DFT results

According to PBEsol, CTa$_2$Zn in R$\bar{3}$m, #166 has a formation energy of -0.4 eV per atom.
At the HSE06 level, InLa$_6$Sn$_2$ in P$\bar{6}$2m, #189 shows a volume of 34 Å³ per atom.